Y2CdS4 thiospinel, +0.5% (001) biaxial strain by GGA-PBEsol => hole effective mass (harmonic mean over directions) 0.486 m₀, ΔE vs. the undeformed cell 0.278 meV/atom, direction-averaged in-plane stress σip (positive for tension) 0.362 GPa